Task: estimate the ωB97X-D3(BJ) result for gaseous RuH3F2.
Answer: net dipole moment 1.13 D

Task: estimate the ωB97X-D3(BJ) result for gaseous MoO(CH3CH(CH3)O)F3.
Answer: net dipole moment 4.55 D

Q: What does ωB97X-D3(BJ) give for gaseous CH3N(CH3)SiH2PH2?
A: The net dipole moment is 1.88 D.

Task: estimate the rev-vdW-DF2 result for gaseous Al(C13H25N2)(Me)2 (C13H25N2 has SMILES CC(=CC(C)=NC(C)(C)C)[N-]C(C)(C)C) (from the crystal with space group Fdd2, 2 formula units per primitive cell).
Answer: permanent electric dipole moment (μ) 2.72 D, d_avg(Al–N) 1.958 angstrom and d_avg(Al–C) 1.999 angstrom

Q: What does ωB97X-D3(BJ) give for gaseous Rh(HCOO)(chd) (chd: 1,3-cyclohexadiene)?
A: The net dipole moment is 2.93 D.

Task: estimate the ωB97X-D3(BJ) result for gaseous Pt(CH3)(NH2)(CO)2.
Answer: net dipole moment 1.59 D

Q: What does ωB97M-V without VV10//ωB97X-D3(BJ) give for gaseous TePhCl (name: chloro(phenyl)tellurium)?
A: The net dipole moment is 2.96 D.

Task: estimate the ωB97X-D3(BJ) result for gaseous MoO2(CH3N(CH3)NH)I.
Answer: net dipole moment 7.03 D

Q: What does ωB97X-D3(BJ) give for gaseous Rh(CH3)3F3 (remark: a species has a lower, rearranged form)?
A: The net dipole moment is 3.37 D.

Task: estimate the ωB97M-V without VV10//ωB97X-D3(BJ) result for gaseous VEt3(OH) (name: triethyl(hydroxo)vanadium).
Answer: net dipole moment 0.93 D

Q: What does ωB97X-D3(BJ) give for gaseous CuH(cod) (cod: 1,5-cyclooctadiene)?
A: The net dipole moment is 5.58 D.

Task: estimate the ωB97M-V without VV10//ωB97X-D3(BJ) result for gaseous ScEt3 (name: triethylscandium).
Answer: net dipole moment 0.88 D